orthorhombic ordered Mg0.5Zn0.5O (Pmc2_1, #26), Ir dopant on a Mg site, alloy with an ordered atomic arrangement by HSE06 => emission FWHM at room temperature for electron capture in charge state +2 0.76 eV
cubic ordered Mg0.125Zn0.875Se (F-43m, #216), Re dopant on a Zn site, alloy with ordered site occupancy, 4b crystallographic site with 4 adjacent selenium atoms, 2.47 Å away on average by DD-RSH-CAM => emission FWHM at room temperature for electron capture in charge state +2 0.27 eV
tetragonal ordered Mg0.5Zn0.5Se (P-4m2, #115), vanadium dopant on a Zn site, alloy with an ordered atomic arrangement by HSE06 (remark: this method missed its lab check on levels) => luminescence band width at room temperature for capture of a hole by the defect with charge 0 0.38 eV
cubic strontium titanium trioxide, Ir dopant on a Ti site by DD-RSH-CAM (remark: a charge may not be stable) => emission FWHM at room temperature for electron capture in charge state +1 0.67 eV
B-Nb2O5 (C2/c), Rh on Nb's site by HSE06 (remark: a charge may not be stable) => emission FWHM at room temperature for electron capture in charge state -1 0.68 eV
rhombohedral YOF (R-3m), Co on Y's site by DD-RSH-CAM (remark: this method missed its lab check on levels) => emission FWHM at room temperature for electron capture in charge state 0 0.89 eV
ordered Hf0.5Zr0.5O2 (P-1, #2), Fe dopant on a Hf site, alloy with an ordered atomic arrangement by HSE06 (remark: this method missed its lab check on levels) => luminescence band width at room temperature for capture of a hole by the defect with charge -2 0.64 eV
rhombohedral lanthanum aluminium oxide (R-3c, #167), Mo dopant on an Al site by DD-RSH-CAM => emission FWHM at room temperature for electron capture in charge state +2 0.76 eV
tetragonal lead(II) titanate, K at an interstitial site by HSE06 (remark: a lower state may be missing; this method missed its lab check on levels) => luminescence band width at room temperature for capture of a hole by the defect with charge 0 0.60 eV
cubic zinc monoselenide, Nb dopant on a Zn site by HSE06 => emission FWHM at room temperature for electron capture in charge state +2 0.30 eV
monoclinic ordered Sc0.125Al0.875N (Cm, #8), Li dopant on an Al site, atomically ordered alloy, substitution at the 2a Wyckoff site, 4 neighbouring N atoms, average site–N distance 1.91 Å by HSE06 (remark: a lower state may be missing) => emission FWHM at room temperature for electron capture in charge state -1 0.58 eV
ferroelectric lithium metatantalate (R3c, #161), Cu dopant on a Ta site by DD-RSH-CAM (remark: this method missed its lab check on levels) => emission FWHM at room temperature for electron capture in charge state -2 0.83 eV
antimonselite (diantimony triselenide), vanadium dopant on a Sb site, Wyckoff position 4c, coordinated by 5 Se at an average distance of 2.84 Å by DD-RSH-CAM (remark: this method missed its lab check on levels) => emission FWHM at room temperature for electron capture in charge state 0 0.37 eV
sellaite (magnesium difluoride), Nb dopant on a Mg site by HSE06 => emission FWHM at room temperature for electron capture in charge state +2 0.88 eV
rhombohedral lithium metaniobate (R3c, #161), Er dopant on a Li site by DD-RSH-CAM => luminescence band width at room temperature for capture of a hole by the defect with charge +1 0.66 eV
cubic ordered In0.25Al0.75P (P-43m, #215), B dopant on a P site, alloy with an ordered atomic arrangement by DD-RSH-CAM => luminescence band width at room temperature for capture of a hole by the defect with charge -2 0.31 eV
cubic ordered Ga0.875Al0.125As (F-43m, #216), Nb dopant on an Al site, alloy with an ordered atomic arrangement by DD-RSH-CAM => emission FWHM at room temperature for electron capture in charge state +1 0.19 eV
HfSiO4 (I41/amd), Cu on Si's site by DD-RSH-CAM (remark: this method missed its lab check on levels) => emission FWHM at room temperature for electron capture in charge state -1 0.83 eV
cubic ordered AlSb0.125As0.875 (F-43m, #216), Na dopant on an Al site, ordered alloy, 16e site, 4 As neighbours at a mean 2.48 Å by HSE06 => emission FWHM at room temperature for electron capture in charge state -1 0.27 eV
luzonite Ga3AlAs4 (P-43m), Bi on Al's site, an ordered alloy by HSE06 => luminescence band width at room temperature for capture of a hole by the defect with charge 0 0.19 eV
MgZn3Se4 (P-43m), Mo on Mg's site, an ordered alloy by HSE06 => emission FWHM at room temperature for electron capture in charge state +2 0.39 eV
Dy2O3 (Ia-3), Pt on Dy's site, on the 24d site with 6 O neighbours at a mean 2.28 Å by DD-RSH-CAM (remark: a charge may not be stable) => luminescence band width at room temperature for capture of a hole by the defect with charge 0 0.84 eV
cubic ordered Ga0.75Al0.25P (P-43m, #215), Ru at an interstitial site, alloy with an ordered atomic arrangement by DD-RSH-CAM (remark: a lower state may be missing; this method missed its lab check on levels) => emission FWHM at room temperature for electron capture in charge state +1 0.27 eV
Zn4SeS3 (P-43m), interstitial W, an ordered alloy by DD-RSH-CAM (remark: a lower state may be missing; this method missed its lab check on levels) => luminescence band width at room temperature for capture of a hole by the defect with charge +1 0.31 eV
tetragonal ordered In0.5Al0.5P (P-4m2, #115), Cr at an interstitial site by DD-RSH-CAM (remark: a lower state may be missing; this method missed its lab check on levels) => emission FWHM at room temperature for electron capture in charge state +2 0.25 eV
cubic ordered AlSb0.75As0.25 (P-43m, #215), C dopant on an Al site, alloy with an ordered atomic arrangement by DD-RSH-CAM (remark: this method missed its lab check on levels) => luminescence band width at room temperature for capture of a hole by the defect with charge 0 0.22 eV
wurtzite BeO (P63mc), Ce on Be's site by HSE06 (remark: not checked against measurements) => emission FWHM at room temperature for electron capture in charge state +2 0.80 eV
cubic ordered Mg0.75Cd0.25Te (P-43m, #215), Si dopant on a Te site, alloy with an ordered atomic arrangement by DD-RSH-CAM => luminescence band width at room temperature for capture of a hole by the defect with charge -1 0.39 eV
monoclinic ordered In0.125Al0.875N (Cm, #8), Re dopant on an Al site, alloy with ordered site occupancy, 4b crystallographic site with 4 adjacent nitrogen atoms, 1.90 Å away on average by DD-RSH-CAM => luminescence band width at room temperature for capture of a hole by the defect with charge +1 0.58 eV
tetragonal ordered Ga0.5Al0.5Sb (P-4m2, #115), vanadium dopant on a Ga site, alloy with an ordered atomic arrangement by DD-RSH-CAM (remark: this method missed its lab check on levels) => emission FWHM at room temperature for electron capture in charge state 0 0.22 eV
cubic ordered In0.25Al0.75As (P-43m, #215), Ca dopant on an In site, alloy with an ordered atomic arrangement by DD-RSH-CAM (remark: may be too deep; not converged with the cell's size; a lower state may be missing; this method missed its lab check on levels) => emission FWHM at room temperature for electron capture in charge state 0 0.28 eV
greenockite (cadmium monosulfide), Bi dopant on a S site by DD-RSH-CAM (remark: this method missed its lab check on levels) => luminescence band width at room temperature for capture of a hole by the defect with charge -1 0.35 eV